formula; symmetry; case; method; remark; result
Zn5Mg2O7; C2/m; Ag substituting for Zn (AgZn) (site 1 of 3), substituted fraction x = 1/15; TM; doubtful: it includes the strain energy of another functional's geometry; substitution energy E_sub 3.4 eV
TaZr4N4; I4/m; -; rev-vdW-DF2; doubtful: it includes the strain energy of another functional's geometry; heat of formation -1.8 eV per atom
AlGaPtSc; Cmc21; (110) surface plane, 11.5 Å thick; HSE06; -; computed bandgap 0.0 eV
double perovskite Ba2NaO6I; -; (110) surface plane, 11.7 Å thick; PBEsol+D3; -; E_vac − E_VBM 5.3 eV
ZrHfBa4O8; Cmmm; -; MGGAC; doubtful; effective mass of electrons 0.55 m0
beta-MoB2; -; Ti substituting for Mo (TiMo), substituted fraction x = 1/8; r²SCAN; -; "cell parameter a 3.009 Å; unit-cell edge length c 20.93 Å; average nearest-neighbor distance at the 10-coordinate dopant site 2.337 Å; lattice volume change on a per-atom basis -0.051 %"
HfSeHBr; -; neutral Se vacancy defect (VSe) in a sheet, 36 atoms per supercell; EV93; doubtful; E_vac − E_VBM 4.7 eV
WTa2CN2; P1; S substituting for N (SN) (site 2 of 2), substituted fraction x = 1/12; AM05; -; DOS within ~0.4 eV of EF 0.213 states/eV per atom
Sr3Al2Ge4; C2/m; (110) surface, 15.8 Å film; r²SCAN; -; computed bandgap 0.0 eV
ZnCa2NSb; P4/mmm; neutral N vacancy defect (VN), 30 atoms per supercell; r²SCAN; -; maximum host-atom displacement 0.122 Å
SnSc3O; C2/m; Mn substituting for Sn (MnSn), substituted fraction x = 1/6; HSE06; doubtful: the cell isn't fully relaxed; substitution energy E_sub 1.3 eV
Rb2OsO4; I-42m; -; HSE06; -; "VRH shear modulus G 3.37 GPa; polycrystalline Young's modulus (Hill) 9.42 GPa; c11 28.52 GPa; c12 11.48 GPa; c13 10.47 GPa; c33 18.92 GPa"
VAl2O5; Cmcm; (001) surface plane, 9.6 Å thick; PET-OMat-S (machine-learned potential); -; surface energy 1.0 J m⁻²
Ni2HfAs2; P-3m1; (11-20) surface plane, 3.9 Å thick; r2SCAN+rVV10; -; DOS within ~0.2 eV of EF 0.631 states/eV per atom
WGe2; I4/mmm; Ru substituting for W (RuW), substituted fraction x = 1/9; BLYP; doubtful: it includes the strain energy of another functional's geometry; substitution energy E_sub -0.2 eV
MnTi2Ba3O9; P-3m1; neutral Ti-on-Ba antisite (TiBa) (site 1 of 2), 45 atoms per supercell; r²SCAN; doubtful: the cell's symmetry or starting geometry may have kept it from a lower structure; "mean outward NN displacement Δr around the defect -0.078 Å; maximum host-atom displacement 0.106 Å"